First-principles data

crystal  symmetry  case  experimental value  theory  remark  result
ordered Hf<sub>0.5</sub>Zr<sub>0.5</sub>SeTe  #10  neutral v<sub>Se</sub>, simulation box of 24 atoms  -  PBEsol  doubtful  net spin magnetic moment per cell 0.106 μB; largest single-site spin moment (m<sub>max</sub>) 0.013 μB
RuNiSi2  Pmn21  (010) surface, 10.9 Å film  -  PBE  -  surface energy γ 2.68 J m⁻²
HfTiTe2Se2  -  sheet  -  PBE  -  near-Fermi-level density of states (DOS, window half-width ≈ 0.4 eV) 0.326 states/eV per atom; enthalpy of mixing from the two-dimensional end members HfTiSe<sub>4</sub> and HfTiTe<sub>4</sub> of the same structure type 15.84 meV per atom
Al2O3  R-3  -  Al2O3 (phase not stated): band gap 9.0 eV (approximate)  HSE06@PBE  -  calculated widest gap in the density of states around E<sub>F</sub> 7.481 eV; calculated HOMO-LUMO energy gap ΔE<sub>HL</sub> 7.481 eV